We ran PBEsol ΔSCF on r2SCAN+rVV10 geometries on an O atom (in C2H6InO3; bonded to C and O) of the adsorbed product of the step O-InMe2* + O3 → O-InMe(CH2-OOOH)* (earlier: InMe3 binds at O-H and loses Me as CH4) on α-cristobalite SiO2(101) slab with single (Q3) silanols at a coverage of 4.9 nm⁻² (areal coverage of 0.61 per square nanometer) (remark: its lab check passed, but had no case like this; the product may have lower forms) and found that its core-level O 1s binding energy (from the vacuum level of the adsorbate-free surface, calibrated to one measured line) is 539.21 eV and its core-level O 1s binding-energy shift (relative to the substrate's own line) is 1.27 eV.
We ran HSE06 + transition-state theory with a kT/h prefactor on Si dangling bond back-bonded to two N and one O near the Si2N2O/Si(001) interface (3.4 Å into the amorphous Si2N2O from interface 2, total charge 0, reaction: Si-H + HF → Si-F + H2) (remark: one path at one site in one model; the reactants have a lower arrangement; not checked against measurements) and found that its log10 of the zero-point-corrected forward rate per second (at 125 °C) is -4.8 and its log10 of the zero-point-corrected forward rate per second (at 400 °C) is 2.7.
We ran r2SCAN on r2SCAN+rVV10 geometries on a W atom (bonded to 6 F, and to Ru of the surface) of intact adsorbed WF6 on bare, unpassivated (110) RuAl (areal coverage of 1.00 per square nanometer) (remark: partly dissociated, with a bond stretched by over 18%; at best metastable, as a reacted form is lower) and found that its Bader charge of W (ground state) is 2.42 e, its Bader charge of W (with the core hole, counting its charge) is 2.04 e and its adsorbate's gain of Bader electrons with the core hole (which overstates the charge transfer) is 1.18.
When a C dangling bond (backed by three Si) near the interface of SiO2 on the polar faces of 4H-SiC (0.8 Å into the 4H-SiC from interface 2, the C face, (000-1), of 4H-SiC against SiO2, total charge 0, reaction: C• + H2 → C-H + H) is calculated with r2SCAN+rVV10 (remark: one path at one site in one model; the same calculation in HSE06 missed its lab check), the energy of the initial state relative to the neutral dangling bond alone and H2 in the gas is 0.49 eV, the energy of the transition state relative to the neutral dangling bond alone and H2 in the gas is 0.54 eV and the reaction energy from separated reactants to separated products is 0.21 eV.
We ran rev-vdW-DF2 on the clean GaN(10-10) surface with an adsorbed Ag_6 cluster (most stable configuration found, no reaction with the surface) (remark: the same calculation in r2SCAN+rVV10 missed its lab check; a larger cell may hold a lower, longer shape) and found that its binding energy per atom against isolated adatoms (positive if bound) is 0.67 eV, its energy to detach one atom as an isolated adatom is 0.69 eV, its energy per atom relative to the bulk metal is 0.64 eV, its binding energy per atom against free atoms (positive if bound) is 2.13 eV, its energy to split into adsorbed clusters of 4 and 2 atoms is 0.57 eV and its energy to split into adsorbed clusters of 3 and 3 atoms is 0.84 eV.
When the gas-phase dissociative electron attachment e⁻ + GeH2MeCl → GeH2Me⁻ + Cl is calculated with PBE0-D3(BJ)//ωB97X-D3(BJ) (remark: not checked against measurements), the thermochemical threshold energy at 0 K is 2.88 eV.
We ran LAK on r2SCAN geometries on an O atom (bonded to 1 In, 1 Ga and 1 Zn; 3.01 Å from the defect) at interstitial H (charge -1; as H on metal; nearest metals Ga at 1.6 Å, In at 2.7 Å, Ga at 2.7 Å, Ga at 2.9 Å and Zn at 2.9 Å) in amorphous InGaZnO4 of low density (5.24 g/cm³) (remark: such values missed their lab check; a learned potential made the glass; usually not the lowest form at this charge) and found that its quadrupole coupling C_Q of ¹⁷O is 4.55 MHz.
When the reaction O-H* + Hf(NMe2)4 → O-Hf(NMe2)3* + HNMe2 (first ligand exchange) on hydroxyl-terminated hexagonal La2O3(0001) with a surface OH density of 10.0 nm⁻² (surface supercell of 1.20 nm²) is calculated with ωB97M-V//r2SCAN+rVV10 (remark: r2SCAN+rVV10 missed its lab check on barriers), the activation barrier (from the adsorbed state) is 0.45 eV, the transition-state energy (relative to the separated reactants) is -1.70 eV, the reverse barrier (from the adsorbed products) is 0.38 eV and the overall barrier (largest rise from any state to a later one, desorption included) is 0.74 eV.
We ran r2SCAN-D4/SMD//B3LYP-D4 with no outer waters on the aqueous conversion of [Cu(C3H4N2)(OH)(H2O)3]⁺ (square pyramidal, doublet, ligand bound by 1 ring N, protonated at ring N) to [Cu(C3H4N2)(OH)(H2O)2]⁺ (square planar, doublet, ligand bound by 1 ring N, protonated at ring N) (balanced by liquid water; ligand, in any protonation state: pyrazole) (remark: not checked against measurements) and found that its standard Gibbs energy change at 25 °C is 6.3 kJ/mol.
We ran HISS on O vacancy with added N near the amorphous HfO2/amorphous In3GaZn2O8 interface (in the amorphous In3GaZn2O8, 0.5 Å away from interface 1) (remark: one site in one model; shallow levels aren't counted; includes a wider rearrangement of the stack) and found that its stable charge with the Fermi level at the VBM of amorphous In3GaZn2O8 is 4 e and its stable charge with the Fermi level at the CBM of amorphous In3GaZn2O8 is -1 e.
We ran r2SCAN+rVV10 on one Cu atom on free-standing monolayer 1H-MoSe2 with one Mo vacancy (where it lands) (remark: the spin state depends on the k-mesh) and found that its Hirshfeld moment of Cu is 0.34 μB and its net spin moment is 3 μB.
We ran r²SCAN on Y3Ni7B2 (P63/mmc) (r2SCAN structure) and found that its product ρλ of resistivity and mean free path (constant mean free path, along a) is 20.7 ×10⁻¹⁶ Ω m², its product ρλ of resistivity and mean free path (constant mean free path, along c) is 17.8 ×10⁻¹⁶ Ω m² and its product ρλ of resistivity and mean free path (constant mean free path, from the conductivity's mean over directions) is 19.6 ×10⁻¹⁶ Ω m².
When the band of the N-H stretch of weakly hydrogen-bonded NH bonded to two Si (one mode per cell) at the reacting site after the step N-MoF5* + N2H4 → N-MoF4(NHNH2)* + HF (earlier: MoF6 binds at N-H and loses F as HF; one surface proton had also moved) on (0001) face of beta-Si3N4 carrying 6.0 NH2 sites and 6.0 NH sites per nm² (simulation cell of 1.5 nm²) is calculated with PBEsol (remark: such values missed their lab check in r2SCAN+rVV10; the product may have lower forms), the harmonic wavenumber is 3354 cm-1.
We ran PBEsol ΔSCF on r2SCAN geometries on a Pt atom (bonded to 1 O at 2.17 Å and 8 Pt at 2.63 to 2.93 Å; in the electrode's outer plane) in a stack of Pt(111)/amorphous SiO2/Pt(111) stack (remark: atoms' shifts narrowly missed their lab check; one small model of the interface; the stack has a lower, rebuilt form) and found that its core-level Pt 4f binding-energy shift (relative to the mean line inside the electrode) is 0.00 eV, its initial-state part of the Pt 4f shift (relative to the mean line inside the electrode) is -0.09 eV and its final-state (screening) part of the Pt 4f shift (relative to the mean line inside the electrode) is 0.09 eV.
We ran r²SCAN on polar orthorhombic (Pca21) ZrO2 with Gd on 6.25% of the cation sites and compensating vacancies on 1.56% of the O sites ((001) film at +2% biaxial strain, one quasi-random Zr30Gd2O63 cell, uniform polarization reversal with the polar and spacer layers swapping roles) (remark: the same calculation in r2SCAN+rVV10 missed its lab check; real films switch at far lower fields) and found that its intrinsic coercive field from the path's steepest slope (forward) is 22.1 MV/cm and its intrinsic coercive field from the path's steepest slope (backward) is 20.3 MV/cm.
We ran harmonic transition-state theory on rev-vdW-DF2 on the surface reaction BOC(CH3)(CHC(CH3)(O))(ads) → acac(ads) + B(ads) on Ir(111) (acac: acetylacetonate) (remark: this method missed its lab check on barriers) and found that its log10 of the forward rate constant in s⁻¹ (200 °C) is -4.3, its log10 of the forward rate constant in s⁻¹ (300 °C) is -1.1, its log10 of the forward rate constant in s⁻¹ (400 °C) is 1.2 and its log10 of the backward rate constant in s⁻¹ (300 °C, per site at unit coverages) is 7.3.
When the reaction SnH4(g) → SnH3* + H* (dissociative adsorption; SnH3 goes to the Ge atom and H to the Si atom) at the two atoms of one dimer (bare Si and bare Ge) on otherwise H-covered Si(001)-2×1 (2.36 nm² cell) is calculated with transition-state theory on HSE06-D3(BJ)//r2SCAN+rVV10 (remark: r2SCAN+rVV10 missed its lab check on barriers), the log10 of the rate constant of crossing the barrier in s⁻¹ (from the adsorbed state, 400 °C) is 11.5, the log10 of the rate constant of crossing the barrier in s⁻¹ (from the adsorbed state, 600 °C) is 11.7, the log10 of the rate constant of crossing the barrier in s⁻¹ (from the adsorbed state, 800 °C) is 11.8 and the log10 of the rate constant of crossing the barrier in s⁻¹ (from the adsorbed state, 1000 °C) is 11.9.
We ran r2SCAN + a Boltzmann size-effect model on InCu4Mg (F-43m) ((110) single crystal, transport along [1-10], fully diffuse surface scattering (p = 0)) (remark: not checked against measurements; its bulk resistivity comes from a calculation that missed its lab check) and found that its thin-film resistivity at 295 K (5 nm thick) is 18.0 μΩ cm, its thin-film resistivity at 295 K (10 nm thick) is 13.4 μΩ cm and its thin-film resistivity at 295 K (20 nm thick) is 11.0 μΩ cm.
When O-deficient site (V_O) with 2 F added, close to the a-HfO2/a-In2O3 interface (in the amorphous In2O3, 2.4 Å away from interface 1) is calculated with r²SCAN (remark: one site in one model; shallow levels aren't counted), the stable charge across the gap of amorphous In2O3 is 0.00 e.
When a free pair of neutral magnesium and tin atoms (most stable electronic state found) is calculated with scalar-relativistic r2SCAN, the highest occupied orbital energy (0.2 Å apart) is -2.83 eV, the highest occupied orbital energy (0.25 Å apart) is -3.30 eV, the highest occupied orbital energy (0.3 Å apart) is -4.55 eV, the highest occupied orbital energy (0.35 Å apart) is -6.72 eV, the highest occupied orbital energy (0.4 Å apart) is -6.57 eV and the highest occupied orbital energy (0.45 Å apart) is -6.00 eV.
We ran rev-vdW-DF2//r2SCAN+rVV10 on the reaction ZrBr* + F* + HBr(g) → ZrBr2* + HF(g) at a top Zr atom (originally bonded to 6 F) on β-ZrF4 (100) surface (cell area 1.54 nm²) (remark: not checked against measurements; a state may be metastable) and found that its reaction energy of the ligand's uptake is 0.43 eV.
When the surface reaction TiI4* + AlCl3* → AlCl3I* + TiI3* on the Al-terminated γ-TiAl(110) surface is calculated with r2SCAN+rVV10//rev-vdW-DF2 (remark: this method puts whole depositions too far uphill; the energy of spin polarization is rev-vdW-DF2's; an adsorbed state has a lower form, perhaps behind a barrier; the slab's lower magnetic state isn't used), the reaction energy (each species adsorbed separately) is -0.91 eV.
When a vacancy of Hf next to a vacancy of O in monoclinic HfO2 (P21/c) (charge -3, spin 1/2, on the O site with 3 Hf at a mean 2.08 Å, about C1 symmetry) is calculated with DD-PBE0 on HSE06 geometries, the net spin on all the Hf atoms is 0.69 electrons and the net spin on all the O atoms is 0.31 electrons.
We ran r²SCAN on the polar Pca2₁ phase of HfO2 with 12.5 cat.% Tm and compensating vacancies on 3.12% of O sites (fully relaxed (zero stress), one Hf28Tm4O62 SQS realization, single ferroelectric domain, Voigt axes 1 ∥ long lattice vector and 3 ∥ P counted from fluorite) (remark: not checked against measurements) and found that its piezoelectric constant d33 is -0.7 pm/V, its piezoelectric constant d31 is 0.0 pm/V, its piezoelectric constant d32 is -2.5 pm/V, its piezoelectric constant d15 is 1.7 pm/V, its piezoelectric constant d24 is 8.1 pm/V and its piezoelectric constant d33,f of a clamped film (along c) is -1.50 pm/V.
When the reaction HfCl4 → HfCl3* + Cl* at a full inhibitor layer of thiophene (bound by thiophene → C4H4S*; 2.5 per nm²) on bare Ru(0001) (1.57 nm² cell, gas at 10 Pa) is calculated with transition-state theory on optB88-vdW//r2SCAN+rVV10 (remark: not checked against measurements; an unconfirmed saddle; the product can fall back, so it assumes a further step that takes 1 s; with estimated vibrations), the log10 of the net rate per site in s⁻¹, ignoring competing reactions (150 °C) is -4.5, the log10 of the net rate per site in s⁻¹, ignoring competing reactions (250 °C) is -6.2 and the log10 of the net rate per site in s⁻¹, ignoring competing reactions (350 °C) is -7.3.
We ran r²SCAN on the C_Si-F_C complex in 4H-silicon carbide (4H polytype, charge +3, Cs symmetry, local vibrational mode: the 2nd highest of 2) (remark: may lie within the host's longitudinal optical band) and found that its harmonic wavenumber is 1011 cm-1 and its harmonic wavenumber (¹³C in place of ¹²C at the defect's C) is 992 cm-1.
When the (100) 180° DW in polar Pca21-phase ZrO2 (under -2% biaxial strain in the plane perpendicular to the polar axis, tetragonal pattern retained, polar layers displaced by ½ unit cell) is calculated with LDA on r2SCAN+rVV10 geometries (remark: not checked against measurements; the cell's two walls may interact), the wall energy is 309.9 mJ/m² and the barrier for the whole wall to move one step (with oxygen staying in its cation tetrahedron) is 27.7 mJ/m².
We ran HSE06 on r2SCAN+rVV10 geometries on polar orthorhombic (Pca21) Hf0.5Zr0.5O2 with Y on 6.25% of the cation sites and compensating vacancies on 1.56% of the O sites ((001) film at +1% biaxial strain, one quasi-random Hf15Zr15Y2O63 cell) (remark: not checked against measurements) and found that its calculated band gap (counting any defect levels) is 4.9 eV.
We ran HSE06 ΔSCF on an O atom (bonded to 2 Si at 1.59 to 1.60 Å with an angle of 147°; 6.4 Å into the amorphous SiO2 from the interface) in a stack of amorphous La2O3 on amorphous SiO2 (remark: atoms' shifts narrowly missed their lab check; one small model of the interface; includes this model's interface dipole) and found that its core-level O 1s binding-energy shift (relative to the mean line inside the amorphous La2O3) is 3.88 eV.
When wurtzite Al0.67Sc0.33N in which Zn replaces 12.5% of the cations and 4.17% of the N sites are left vacant for charge compensation (stress-free, one Al26Sc16Zn6N46 SQS, homogeneous ferroelectric reversal along the path through the layered-hexagonal nonpolar reference) is calculated with r2SCAN+rVV10 (remark: this method missed its lab check; real films switch at far lower fields), the intrinsic coercive field from the path's steepest slope (forward) is 13.0 MV/cm and the intrinsic coercive field from the path's steepest slope (backward) is 6.3 MV/cm.
We ran r²SCAN on Ta/W(100) (bcc) with one Ta adatom per cell (simulation cell covering 161 Å² of surface) (remark: not checked against measurements; the bare face reconstructs in this cell) and found that its fraction of reflected electrons that keep their in-plane wavevector is 0.62 and its fraction of electrons reflected into another band is 0.35.
When a Zn atom (neighbours O at 1.87, 1.88 and 1.94 Å; H at 1.66 Å; nearest metal Zn at 3.06 Å; 1.66 Å from the defect) at interstitial H (charge 0; as H on metal; nearest metals Zn at 1.7 Å, Zn at 1.7 Å, Zn at 2.8 Å, Zn at 3.0 Å and Zn at 3.1 Å) in amorphous In-Ga-Zn oxide (In:Ga:Zn = 1:3:6) is calculated with HSE06 on r2SCAN geometries (remark: a learned potential made the glass; the structure isn't a minimum in HSE06; the isotropic part lacks core polarization; this form is never the stable one in HSE06), the isotropic ⁶⁷Zn hyperfine coupling is -49.7 MHz, the principal ⁶⁷Zn hyperfine value (smallest in size) is -31.7 MHz, the principal ⁶⁷Zn hyperfine value (middle in size) is -52.6 MHz and the principal ⁶⁷Zn hyperfine value (largest in size) is -64.9 MHz.